Simulation summary

Na3ScF6 (space group P21/c), (001) surface, 4.1 Å film by PET-MAD-S 1.6 (machine-learned potential) => γ_surf 0.6 J m⁻²
CsAlTe2(100) surface (space group I4/mcm, #140), 13.4 Å thick layer by DFT (PBEsol) => γ_surf 0.2 J m⁻²
SrZnRhSn2(100) surface (space group P4/nmm, #129), 4.6 Å thick layer by DFT (r2SCAN) => γ_surf 0.7 J m⁻²
LaPd2Sn2 (space group C2/m), (010) surface, 6.8 Å film by hybrid DFT (HSE06) (remark: doubtful: it includes the strain energy of another functional's geometry) => γ_surf 1.2 J m⁻²
Mn2Ge(10-10) surface (space group P6_3/mmc, #194), 10.7 Å thick layer by hybrid DFT (HSE06) (remark: doubtful: it includes the strain energy of another functional's geometry) => γ_surf 0.8 J m⁻²
TiVAs (space group P4/nmm), (101) surface, 9.5 Å film by MACE-MPA-0 (machine-learned potential) => γ_surf 2.0 J m⁻²
TiNbPdZn (space group P4mm), (110) surface, 5.9 Å film by DFT (PBEsol) => γ_surf 2.0 J m⁻²
SrAg2GaSi(100) surface (space group I4mm, #107), 6.7 Å thick layer by SOGGA => γ_surf 1.1 J m⁻²
Pb3O4 (space group Pbam), (100) surface, 17.0 Å film by DFT (PBEsol) => γ_surf 0.3 J m⁻²
Sc2Ge2Se5 (space group Cm), (010) surface, 5.5 Å film by DFT (PBEsol) => γ_surf 0.2 J m⁻²
Ti5V7 (space group P-3m1), (10-10) surface, 12.9 Å film by MEAM (force field) => γ_surf 2.7 J m⁻²
BaAs2Te2Se6(110) surface (space group P-1, #2), 4.3 Å thick layer by hybrid DFT (HSE06) => γ_surf 0.1 J m⁻²
chalcopyrite AgGaS2 (space group I-42d), (110) surface, 16.0 Å film by DFT (PBEsol) => γ_surf 0.4 J m⁻²
Y3Cu2Zn4(110) surface (space group C2/m, #12), 7.9 Å thick layer by r²SCAN+SOC (remark: doubtful: it includes the strain energy of another functional's geometry) => γ_surf 1.3 J m⁻²
InAl2P3(010) surface (space group Cc, #9), 17.8 Å thick layer by MACE-MPA-0+D3(BJ) (machine-learned potential) => γ_surf 1.0 J m⁻²
Hf2PtSi2(100) surface (space group P4/mbm, #127), 12.6 Å thick layer by hybrid DFT (HSE06) (remark: doubtful: it includes the strain energy of another functional's geometry) => γ_surf 2.0 J m⁻²
SrMg2Ag2Sn2(10-10) surface (space group R-3m, #166), 5.4 Å thick layer by DFT-LDA (remark: doubtful: it includes the strain energy of another functional's geometry) => γ_surf 1.0 J m⁻²
Sc3Pt2Al (space group Immm), (100) surface, 5.3 Å film by HISS+SOC (remark: doubtful: it includes the strain energy of another functional's geometry) => γ_surf 1.6 J m⁻²
PtNi2Cu3(0001) surface (space group R-3m, #166), 6.3 Å thick layer by EAM (force field) => γ_surf 2.0 J m⁻²
WNi3 (space group I4/mmm), (100) surface, 7.1 Å film by HISS+SOC (remark: doubtful: it includes the strain energy of another functional's geometry) => γ_surf 2.9 J m⁻²
RbNaS (space group P4/nmm), (100) surface, 4.7 Å film by DFT (r2SCAN) => γ_surf 0.3 J m⁻²
Hf2ZrCoCu2Al3(010) surface (space group Amm2, #38), 22.3 Å thick layer by DFT (PBEsol) => γ_surf 2.2 J m⁻²
Cd3Zn2S5(100) surface (space group C2, #5), 4.5 Å thick layer by DFT-LDA (remark: doubtful: it includes the strain energy of another functional's geometry) => γ_surf 0.8 J m⁻²
Sc3SiN(100) surface (space group P4/mbm, #127), 6.0 Å thick layer by BEEF-vdW (remark: doubtful: it includes the strain energy of another functional's geometry) => γ_surf 1.4 J m⁻²
Y3CBi (space group P4/mbm), (100) surface, 3.4 Å film by PET-OMAD-S (machine-learned potential) (remark: doubtful) => γ_surf 1.1 J m⁻²
MgSc2Ir(110) surface (space group Fm-3m, #225), 9.4 Å thick layer by BLYP (remark: doubtful: it includes the strain energy of another functional's geometry) => γ_surf 0.9 J m⁻²
NbWMo2C2 (space group P21), (001) surface, 12.1 Å film by SevenNet-l3i5 (machine-learned potential) => γ_surf 3.0 J m⁻²
RhPdBi4(101) surface (space group P4/mmm, #123), 11.6 Å thick layer by r²SCAN+SOC (remark: doubtful: it includes the strain energy of another functional's geometry) => γ_surf 0.5 J m⁻²
In4AlP4Sb (space group Cm), (11-20) surface, 6.3 Å film by DFT (r2SCAN) => γ_surf 0.6 J m⁻²
NaAlPo2(101) surface (space group I4/mcm, #140), 10.7 Å thick layer by DFT (r2SCAN) => γ_surf 0.4 J m⁻²
AgMnO4(010) surface (space group P2_1/c, #14), 12.5 Å thick layer by r²SCAN+rVV10 (remark: doubtful: it includes the strain energy of another functional's geometry) => γ_surf 0.4 J m⁻²
Co(0001) surface (space group P6/mmm, #191), 8.8 Å thick layer by DFT-LDA => γ_surf 3.4 J m⁻²; vs experimental value: Co (phase not stated): mean surface energy = 2.282 J/m² (high temperature, printed temperature unit doubtful)